Computed values

Formula, System, Functional, Remark, Energy change on moving the solute from its most stable bulk W site to the most stable segregation site (negative if bound) [eV]
Si at the Σ5 twist boundary on the (001) plane of bcc W, GB solute coverage = 1.0 atoms nm⁻², GGA-PBEsol, the same calculation in r2SCAN missed its lab check, -1.41